Relaxed structures from a DFT study of Si on C's site near the interface of SiO2 on 4H-SiC(1-100)

They can include metastable forms and reference structures, such as a clean host or a free molecule. Learned potentials proposed many of the starting structures, and made any amorphous part.

A periodic cell (C159H8O138Si225, charge +1, net moment 1 μB), relaxed in HSE06:
530
Lattice="12.3112 10.0772 0 -12.3112 10.0772 0 -0.1149 0.7693 25.09" pbc="T T T"
C -7.707 7.191 0.144
Si -4.687 14.988 0.076
Si -4.685 5.171 0.2
Si 4.515 5.274 0.2
C -4.545 7.074 0.196
C 4.561 7.203 0.195
H -9.276 10.034 0.178
H 3.02 10.041 0.205
Si 4.522 15.359 0.179
C 1.471 17.262 0.217
Si 1.474 5.297 0.329
C 1.477 7.188 0.255
Si 1.471 15.37 0.311
C -1.578 17.083 0.313
Si -1.564 5.151 0.374
C -1.572 7.04 0.385
Si -1.582 15.181 0.362
C -6.247 14.61 1.039
Si 3.021 2.786 1.132
Si -9.259 7.763 1.118
Si -6.149 7.767 1.054
Si 3.01 12.879 1.133
C -3.164 14.572 1.142
C 6.07 14.668 1.065
Si -3.128 2.715 1.248
Si -0.017 2.661 1.171
C -0.011 4.543 1.192
C -3.161 4.552 1.152
C 3.028 4.681 1.203
Si -3.102 7.755 1.213
Si -0.041 7.762 1.205
Si 3.013 7.775 1.167
Si 6.001 7.893 1.179
C -9.275 9.628 1.199
C -6.15 9.647 1.172
C -3.122 9.648 1.201
C -0.081 9.638 1.214
C 3.03 9.643 1.228
C 6.123 9.734 1.229
C 9.203 9.724 1.233
Si -6.238 12.728 1.162
Si -0.023 12.72 1.175
Si 6.084 12.792 1.163
C -0.02 14.613 1.179
C 3.023 14.768 1.188
Si -0.021 17.847 1.189
C -0.089 19.72 1.206
Si 9.329 7.88 1.275
Si -3.121 12.731 1.263
C 1.523 2.089 2.036
Si -10.811 10.275 2.05
Si -7.727 10.269 2.033
C -7.779 12.165 2.021
C 1.521 12.172 2.046
C 4.53 12.213 2.025
C -1.564 2.107 2.091
Si -4.654 10.254 2.106
Si -1.591 10.254 2.117
Si 1.483 10.28 2.066
Si 4.55 10.331 2.074
Si 7.651 10.308 2.136
Si 10.744 10.307 2.136
C -4.689 12.149 2.084
C -1.564 12.144 2.096
C 7.627 12.188 2.084
Si -6.206 5.227 2.886
Si -3.134 5.22 2.934
Si 6.111 5.211 2.864
C -6.166 7.121 2.856
C 3.041 7.144 2.943
C 6.132 7.125 2.883
Si -3.141 15.282 2.909
C -3.102 17.193 2.946
C -0.034 17.182 2.938
C 3.047 17.223 2.912
Si -0.031 5.206 2.965
Si 3.038 5.254 2.965
C -3.108 7.112 2.962
C -0.03 7.105 2.96
Si -0.034 15.278 2.953
Si 3.038 15.336 2.953
Si 1.509 2.71 3.824
C -4.673 4.605 3.813
C -1.587 4.601 3.83
C 4.586 4.604 3.802
Si -4.653 7.737 3.822
Si -7.713 7.755 3.785
Si 1.5 7.753 3.848
Si 4.577 7.764 3.821
Si 7.658 7.751 3.827
C -10.816 9.64 3.826
C -7.722 9.641 3.811
C 1.491 9.642 3.84
C 4.58 9.653 3.832
Si -7.748 12.786 3.807
Si -4.667 12.782 3.838
Si -1.574 12.781 3.849
Si 1.505 12.791 3.828
Si 4.559 12.806 3.816
Si 7.646 12.8 3.847
C -4.673 14.679 3.799
C -1.593 14.673 3.813
C 1.504 14.681 3.844
C 4.578 14.691 3.813
Si 1.513 17.83 3.826
Si -1.571 2.72 3.854
C 1.508 4.599 3.853
Si -1.57 7.734 3.853
C -4.649 9.623 3.859
C -1.581 9.621 3.87
C 7.662 9.635 3.867
C 10.736 9.63 3.871
Si -1.554 17.82 3.858
Si -0.028 0.192 4.738
C -0.032 2.087 4.717
Si -9.267 10.264 4.705
Si -6.193 10.265 4.715
Si -3.115 10.26 4.744
Si -0.04 10.266 4.738
Si 3.033 10.271 4.723
Si 6.113 10.276 4.729
C -9.273 12.161 4.705
C -6.206 12.161 4.695
C -3.118 12.16 4.722
C -0.036 12.164 4.719
C 3.035 12.166 4.71
C 6.104 12.167 4.697
C 9.196 12.165 4.724
Si 9.202 10.27 4.753
Si -4.658 5.233 5.596
Si -1.579 5.231 5.609
Si 1.501 5.229 5.627
Si 4.586 5.229 5.587
C -7.719 7.129 5.572
C -4.649 7.122 5.596
C -1.57 7.119 5.62
C 1.505 7.124 5.622
C 4.59 7.127 5.589
C 7.665 7.123 5.59
Si -4.657 15.306 5.588
Si -1.58 15.304 5.598
Si 1.5 15.308 5.62
Si 4.582 15.312 5.59
C -1.568 17.196 5.615
C 1.506 17.203 5.605
Si -0.039 2.711 6.492
Si 3.037 2.708 6.476
C -3.112 4.599 6.486
C -0.047 4.6 6.503
C 3.05 4.599 6.495
Si -6.184 7.749 6.476
Si -3.11 7.747 6.498
Si -0.038 7.746 6.515
Si 3.049 7.746 6.498
Si 6.129 7.75 6.482
C -9.27 9.634 6.481
C -6.186 9.636 6.483
C -3.104 9.636 6.509
C -0.037 9.634 6.507
C 3.038 9.634 6.492
C 6.126 9.636 6.49
C 9.21 9.636 6.511
Si -6.193 12.784 6.463
Si -3.109 12.785 6.496
Si -0.042 12.788 6.491
Si 3.034 12.789 6.48
Si 6.117 12.788 6.467
Si 9.204 12.789 6.5
C -6.194 14.673 6.463
C -3.113 14.676 6.479
C -0.05 14.678 6.496
C 3.046 14.679 6.495
C 6.113 14.674 6.467
Si -3.107 17.825 6.498
Si -0.032 17.823 6.509
Si 3.054 17.823 6.484
C -0.033 19.711 6.504
C -7.729 12.158 7.326
C 4.581 12.158 7.327
C -1.565 2.091 7.397
C 1.492 2.082 7.359
Si -10.807 10.266 7.381
Si -7.727 10.263 7.357
Si -4.646 10.267 7.375
Si -1.567 10.27 7.403
Si 1.498 10.266 7.386
Si 4.582 10.264 7.364
Si 7.667 10.268 7.38
Si 10.749 10.27 7.404
C -4.654 12.16 7.352
C -1.568 12.169 7.397
C 1.489 12.16 7.36
C 7.658 12.16 7.353
C -6.171 7.12 8.241
C 6.143 7.118 8.245
Si -6.192 15.303 8.235
Si 6.118 15.305 8.235
Si -3.106 5.232 8.266
Si -0.053 5.228 8.287
Si 3.051 5.224 8.285
C -3.104 7.124 8.269
C -0.041 7.121 8.293
C 3.059 7.119 8.276
Si -3.106 15.307 8.262
Si -0.054 15.305 8.282
Si 3.049 15.303 8.282
C -3.103 17.2 8.267
C -0.041 17.198 8.287
C 3.057 17.197 8.267
Si 1.483 2.699 9.128
C -4.659 4.597 9.092
C 1.487 4.589 9.148
Si -7.693 7.734 9.14
Si 4.62 7.733 9.147
Si -4.64 7.751 9.149
C -7.719 9.618 9.119
C -4.634 9.636 9.142
C 4.593 9.617 9.123
C 7.679 9.635 9.146
Si -7.722 12.783 9.079
Si -4.651 12.786 9.121
Si 1.482 12.777 9.128
Si 4.589 12.784 9.08
Si 7.66 12.787 9.121
C -4.658 14.674 9.091
C 1.485 14.667 9.144
Si -1.562 2.715 9.188
C -1.587 4.607 9.21
C 4.606 4.595 9.164
Si 1.51 7.745 9.158
Si 7.673 7.75 9.154
Si -1.584 7.751 9.186
C -10.813 9.631 9.156
C -1.557 9.64 9.178
C 1.497 9.631 9.159
C 10.756 9.639 9.178
Si -1.563 12.792 9.187
C -1.588 14.684 9.207
C 4.604 14.673 9.163
Si -1.583 17.827 9.186
Si 1.511 17.822 9.154
C -9.262 12.124 9.906
C 3.048 12.124 9.906
Si -9.253 10.228 10.008
Si 3.057 10.227 10.01
Si -6.185 10.265 9.99
Si -3.098 10.276 10.045
Si 6.127 10.265 9.992
Si 9.216 10.276 10.048
C -6.205 12.148 9.951
C 6.106 12.148 9.95
C -3.119 12.158 10.015
C 9.193 12.157 10.015
C -0.017 2.099 10.106
Si -0.025 10.272 10.088
C -0.018 12.175 10.105
Si -0.024 20.349 10.089
Si -4.664 5.236 10.838
Si -4.663 15.311 10.839
Si 1.481 5.236 10.915
C -7.646 7.114 10.921
C -4.632 7.135 10.928
C 1.518 7.126 10.93
C 4.667 7.113 10.928
C 7.681 7.134 10.933
Si 1.481 15.312 10.91
C 1.517 17.203 10.927
Si 4.648 5.22 10.976
Si -1.595 5.258 11.016
C -1.601 7.152 10.988
Si -1.596 15.333 11.015
Si 4.648 15.297 10.973
C -1.602 17.228 10.989
Si -9.277 12.777 11.603
Si 3.033 12.775 11.603
C 3.034 4.588 11.735
Si -6.244 12.751 11.703
Si 6.067 12.753 11.702
C 3.033 14.663 11.73
C -3.191 4.564 11.773
Si 3.111 7.696 11.772
Si -6.136 7.805 11.823
Si -0.031 7.764 11.803
Si 6.177 7.806 11.83
C -9.237 9.568 11.787
C 3.076 9.568 11.788
C -6.173 9.678 11.753
C -3.09 9.697 11.832
C 6.14 9.678 11.755
C 9.223 9.697 11.836
Si -3.103 12.761 11.788
Si 9.209 12.763 11.785
C -6.103 14.624 11.844
C -3.192 14.64 11.775
C 6.207 14.626 11.844
Si -0.032 17.838 11.806
Si 3.111 17.773 11.766
Si -0.013 2.754 11.923
C -0.046 4.65 11.922
Si -3.138 7.821 11.863
C -0.016 9.627 11.882
Si -0.013 12.826 11.921
C -0.044 14.723 11.914
Si -3.137 17.898 11.871
C -0.018 19.702 11.885
C 1.615 2.052 12.648
Si -7.719 10.28 12.641
Si 4.593 10.28 12.642
C -7.797 12.169 12.576
C -4.709 12.196 12.627
C 4.515 12.168 12.575
C 7.603 12.198 12.624
C -1.577 2.089 12.707
Si -10.739 10.223 12.688
Si 1.575 10.218 12.692
Si -4.663 10.329 12.666
Si 7.649 10.333 12.665
C 1.615 12.125 12.65
C -1.577 12.163 12.708
Si -1.548 10.29 12.787
Si 10.764 10.295 12.794
O -3.614 4.938 13.126
O -3.617 15.021 13.126
O 3.281 6.924 13.223
O 3.288 16.999 13.214
O -0.072 7.107 13.302
O -0.079 17.171 13.302
Si 2.988 5.333 13.44
O -5.925 7.499 13.448
Si 2.993 15.41 13.433
O 6.389 7.508 13.456
O -3.338 7.561 13.489
Si -5.156 14.522 13.504
Si 7.158 14.52 13.503
O -3.339 17.646 13.501
Si 0.083 5.514 13.606
Si 0.088 15.576 13.597
H -1.646 2.48 13.731
H -1.646 12.554 13.732
O 2.125 2.528 13.927
O 2.126 12.606 13.927
O -4.997 12.912 13.862
O 7.313 12.91 13.861
H -7.679 9.829 14.046
H 4.634 9.83 14.047
Si -8.546 12.855 14.111
Si 3.766 12.856 14.108
O 1.563 5.248 14.179
O -10.57 9.723 14.22
O -4.701 9.716 14.177
O 1.756 9.703 14.219
O 7.611 9.729 14.179
O 1.569 15.326 14.173
O 4.001 4.401 14.31
Si -4.65 8.089 14.32
Si 7.66 8.103 14.33
O 4.006 14.479 14.304
O -1.48 9.822 14.357
O 10.83 9.846 14.371
O -5.661 5.118 14.839
O -0.92 5.115 14.802
O -0.907 15.13 14.781
O -5.676 15.197 14.837
O -8.103 12.154 15.469
O 4.209 12.158 15.468
Si 1.788 8.992 15.669
O 2.806 17.812 15.725
Si 1.776 19.072 15.659
O 2.809 7.726 15.78
O -4.636 7.795 15.908
O 7.665 7.829 15.925
Si -1.107 9.398 15.88
O 0.249 18.601 15.947
Si -1.11 19.49 15.893
O 0.261 8.524 15.953
Si -0.947 14.742 16.348
O -1.216 3.071 16.375
Si -0.94 4.666 16.352
O -7.206 6.407 16.434
Si -6.187 15.228 16.365
Si 6.132 15.232 16.363
O 5.099 6.402 16.462
O -1.28 13.163 16.455
O -2.325 8.636 16.586
O -2.342 18.755 16.603
Si -8.299 7.52 16.798
Si 4.024 7.526 16.849
O -10.011 10.076 16.759
O 2.314 10.089 16.752
O -0.8 10.681 16.79
O 11.535 10.677 16.828
Si -8.086 12.902 16.903
Si 4.223 12.914 16.898
O -6.798 13.848 16.944
O 5.508 13.86 16.939
O -2.152 15.539 17.044
O 2.988 3.847 17.084
O 0.482 4.914 17.126
O -2.154 5.382 17.115
O -7.662 9.018 17.055
O 4.66 9.028 17.08
O 2.98 13.928 17.081
O 0.474 14.987 17.121
O -4.857 5.24 17.236
Si -3.773 8.305 17.218
Si 8.526 8.334 17.239
O -4.858 15.333 17.224
Si -0.573 2.041 17.439
Si -0.59 12.096 17.454
O 0.975 2.415 17.712
Si -8.689 10.132 17.705
Si 3.63 10.152 17.707
O 0.963 12.481 17.67
Si 1.569 3.919 17.826
Si 1.556 13.981 17.814
O -8.105 11.632 17.912
O 4.216 11.649 17.911
Si -3.494 5.489 18.009
O -4.499 9.582 17.952
O 7.802 9.596 18.01
Si -3.477 15.586 17.962
O 3.294 17.171 18.191
O -3.604 7.1 18.322
O 3.35 7.116 18.269
O -3.606 17.188 18.324
O -1.261 2.233 18.883
O -1.223 12.203 18.927
O -3.364 14.389 19.065
O -3.437 4.336 19.165
O -9.048 9.567 19.184
O 3.252 9.617 19.19
O 1.859 4.342 19.357
O 1.83 14.365 19.357
Si -8.852 7.99 19.528
Si -4.248 10.161 19.472
Si 8.102 10.169 19.529
Si 3.407 8.052 19.59
O -2.675 9.772 19.616
O 9.694 9.798 19.577
O -4.39 11.819 19.696
O 7.941 11.82 19.824
O -7.349 7.743 20.042
O -0.288 18.322 20.073
O 4.874 7.843 20.231
Si -3.726 13.271 20.211
O -0.552 8.19 20.338
Si 8.595 13.298 20.336
Si -0.972 2.204 20.475
O 2.151 7.659 20.501
O -5.226 9.298 20.487
Si -1.008 12.243 20.527
O 2.307 17.621 20.544
Si -1.382 19.451 20.529
O 7.148 9.268 20.554
Si -1.598 9.378 20.746
Si 1.253 4.373 20.85
O 11.686 10.755 20.905
Si 1.229 14.424 20.851
O 0.229 3.136 20.992
O 0.454 5.776 21.032
O 0.189 13.199 21.026
O 0.463 15.857 20.996
Si 0.771 17.449 20.979
O -2.354 2.766 21.094
Si 0.668 7.379 21.064
Si -6.14 8.051 21.055
Si 6.181 8.063 21.144
O -0.755 10.733 21.063
O -2.408 12.85 21.056
O 6.949 6.638 21.312
O -5.33 6.661 21.279
O -4.562 14.194 21.278
O 7.836 14.229 21.472
O -2.184 18.817 21.747
O 2.462 4.175 21.947
O -2.584 8.947 21.944
O 2.44 14.225 21.946
Si -4.477 15.593 22.092
Si -4.473 5.622 22.19
O -3.005 16.338 22.274
O -3.039 6.406 22.39
O -6.857 8.336 22.475
O 0.638 18.03 22.479
O 0.64 7.908 22.581
O 5.555 8.336 22.626
Si -2.708 17.834 22.839
Si -2.913 7.884 23.079
O -9.383 8.997 23.135
O 2.942 8.972 23.137
O 8.196 8.333 23.439
Si 2.743 4.528 23.498
Si 2.736 14.588 23.493
Si -7.836 8.923 23.594
Si 4.468 8.937 23.646
O -4.924 15.221 23.619
Si 1.391 18.88 23.614
O -4.979 5.45 23.735
Si 1.406 8.8 23.661
O -11.577 10.305 23.69
O 0.773 10.31 23.713
O -7.326 10.476 23.735
O 4.083 5.453 23.771
O 4.958 10.499 23.784
O 4.086 15.493 23.765
O 1.454 5.428 23.921
O -4.295 8.233 23.913
O -1.819 10.938 23.916
O 10.466 10.923 23.916
O -4.662 10.969 23.883
O 1.451 15.505 23.904
O 7.624 10.951 23.954
H -1.648 15.537 24.041
O -1.615 18.12 24.027
H -1.623 5.495 24.058
O -1.653 8.122 24.075
Si -0.348 1.041 24.576
O 2.862 3.283 24.574
Si -0.333 11.112 24.586
Si -6.138 11.179 24.567
Si 6.139 11.225 24.608
Si -3.241 11.27 24.624
Si 9.064 11.311 24.637
O 2.843 13.35 24.58
O -0.12 2.655 24.784
O -0.103 12.729 24.789
O -6.367 12.782 24.768
O 5.945 12.829 24.77
O -3.227 12.889 24.845
O 9.076 12.924 24.832
Si 7.604 7.904 24.89
